(110) surface of CsCl-type IrAl after random deposition of 7.9 F atoms per nm² and annealing, ensemble average over 2 supercells, each 101 Å² in surface area
functional: PBEsol + Boltzmann transport
remark: the same calculation in r2SCAN missed its lab check on pure metals; a wider cell would probably scatter more
fraction of drift momentum lost in surface scattering, 1 - p (0 if specular): 0.531
(ρ_film − ρ0)·t/2 for a thick film with two identical surfaces, averaged over current directions: 21.69 μΩ cm nm
one surface's contribution to (ρ − ρ0)d in a thick film with current along [001]: 18.50 μΩ cm nm
one surface's contribution to (ρ − ρ0)d in a thick film with current along [1-10]: 24.74 μΩ cm nm